Calculated properties

With r2SCAN meta-GGA, we obtain for rhombohedral Al4C3 (+0.8% uniaxial strain along [0001]) an E_strained − E_unstrained of 0.846 meV atom⁻¹ and a stress along the uniaxial loading direction (positive for tension) of 2.981 GPa.
Calculations on YAl2N3 (P-3m1) with GGA-PBEsol (remark: without LO-TO splitting) yield a top zone-centre optical mode of 712 cm⁻¹.